Simulation summary

Q: What does HSEsol give for the neutral Au vacancy (V_{Au}) (next to 3 Ca, 1 Ga and 5 Mg) in Ca2Mg3Au2Ga in Cm (48-atom supercell)?
A: The near-Fermi-level density of states (DOS, window half-width ≈ 0.4 eV) is 0.411 states/eV per atom.

Task: estimate the DFT-PBEsol result for a Mn substitutional on Ni (Mn_{Ni}) (next to 3 Cr and 9 Ni) in CrNi5 in P-62m (1 of 30 replaced) (remark: doubtful).
Answer: near-Fermi-level density of states (DOS, window half-width ≈ 0.4 eV) 1.487 states/eV per atom, spin polarization ratio near the Fermi energy 7.01 %, total magnetic moment per cell 3.076 μB and maximum atom-resolved spin moment 2.175 μB

Task: estimate the DFT-PBEsol result for a Zn substitutional on Al (Zn_{Al}) (5-fold site) in YAg2Al2 in Cmme (1 of 12 replaced).
Answer: near-Fermi-level density of states (DOS, window half-width ≈ 0.4 eV) 0.518 states/eV per atom

Task: estimate the rev-vdW-DF2 result for Zr2Rh3Si in R-3m.
Answer: near-Fermi-level density of states (DOS, window half-width ≈ 0.4 eV) 0.734 states/eV per atom

Task: estimate the DFT (r2SCAN) result for a Pd substitutional on Al (Pd_{Al}) in A15 V3Al (1 of 8 replaced).
Answer: near-Fermi-level density of states (DOS, window half-width ≈ 0.4 eV) 1.233 states/eV per atom, spin polarization ratio near the Fermi energy -5.69 % and maximum atom-resolved spin moment 0.323 μB

Task: estimate the vdW-DF2 result for a Ta substitutional on Sb (Ta_{Sb}) in Cu3SbS4 in Pmn21 (1 of 4 replaced).
Answer: near-Fermi-level density of states (DOS, window half-width ≈ 0.4 eV) 0.247 states/eV per atom

Q: What does hybrid DFT (HSE06) give for a Hf substitutional on Ta (Hf_{Ta}) (site 3 of 3) in Ta3WO6 in R3 (1 of 12 replaced) (remark: doubtful: the cells may differ in a second way, such as a distortion that only some of them made, so their differences needn't come from the stated change)?
A: The near-Fermi-level density of states (DOS, window half-width ≈ 0.4 eV) is 0.174 states/eV per atom.

Task: estimate the DFT-PBEsol result for a Mg substitutional on Mn (Mg_{Mn}) in MoMnInC in P-3m1 (1 of 8 replaced).
Answer: near-Fermi-level density of states (DOS, window half-width ≈ 0.4 eV) 0.541 states/eV per atom, spin polarization ratio near the Fermi energy -22.95 %, total magnetic moment per cell 13.07 μB and maximum atom-resolved spin moment 2.019 μB

Task: estimate the optB88-vdW result for a Nb substitutional on Ti (Nb_{Ti}) (next to 8 Al and 4 Ti) in Ti3InAl2 in P4/mmm (1 of 12 replaced).
Answer: near-Fermi-level density of states (DOS, window half-width ≈ 0.4 eV) 0.830 states/eV per atom

Task: estimate the HSEsol result for a Mg substitutional on Sn (Mg_{Sn}) in IrSn2 in Fm-3m (1 of 16 replaced).
Answer: near-Fermi-level density of states (DOS, window half-width ≈ 0.4 eV) 0.386 states/eV per atom

Q: What does r2SCAN+SOC give for A15 niobium-germanium?
A: The near-Fermi-level density of states (DOS, window half-width ≈ 0.4 eV) is 1.032 states/eV per atom.

Task: estimate the hybrid DFT (HSE06) result for a Si substitutional on Ge (Si_{Ge}) (site 3 of 3) in ScMn6Ge6 in P6/mmm (1 of 18 replaced) (remark: doubtful: the cells may be in different spin or electronic states, so their differences needn't come from the stated change).
Answer: near-Fermi-level density of states (DOS, window half-width ≈ 0.4 eV) 0.378 states/eV per atom, spin polarization ratio near the Fermi energy -29.81 %, total magnetic moment per cell 54.73 μB and maximum atom-resolved spin moment 3.557 μB

Task: estimate the r2SCAN+rVV10 result for Sn substituting for Ru in Ru4Cu3O12 in Im-3 (12.5% Sn).
Answer: near-Fermi-level density of states (DOS, window half-width ≈ 0.4 eV) 0.587 states/eV per atom

Q: What does DFT (r2SCAN) give for Ba2MgAg3Sn4 in C222?
A: The near-Fermi-level density of states (DOS, window half-width ≈ 0.4 eV) is 0.402 states/eV per atom.

Task: estimate the DFT (r2SCAN) result for SrCu2O3 in Cmmm.
Answer: near-Fermi-level density of states (DOS, window half-width ≈ 0.4 eV) 0.296 states/eV per atom

Q: What does rSCAN give for NbMoSi in P-62m?
A: The near-Fermi-level density of states (DOS, window half-width ≈ 0.4 eV) is 0.399 states/eV per atom.